DFT results

compound  symmetry  theory  electric field gradient V_zz at Sr [×10²¹ V/m²]  Sr quadrupolar asymmetry parameter η_Q  magnitude of C_Q(Sr) [MHz]  highest NQR transition frequency for Sr [MHz]  electric field gradient V_zz at La [×10²¹ V/m²]  La quadrupolar asymmetry parameter η_Q
Sr-Ca-La compound SrCa14La  P4/mmm, no. 123  DFT-r2SCAN  -1.02  0.30  7.53  1.25  -0.66  0.34